First-principles data

BaSrCd4N4 in C2/m
functional: DFT (r2SCAN)
mean nearest-neighbour (NN) distance of strontium for a coordination number of 6: 2.791 Å
mean nearest-neighbour (NN) distance of barium for a coordination number of 6: 2.822 Å

SrCa2MgO4 in Cmmm, No. 65
functional: DFT (r2SCAN)
mean nearest-neighbour (NN) distance of strontium for a coordination number of 6: 2.496 Å

Sr3LaO4 in C2/m
functional: DFT (r2SCAN)
mean nearest-neighbour (NN) distance of strontium for a coordination number of 6: 2.589 Å

Ba2SrO3 in Cmcm
functional: DFT (r2SCAN)
mean nearest-neighbour (NN) distance of strontium for a coordination number of 6: 2.620 Å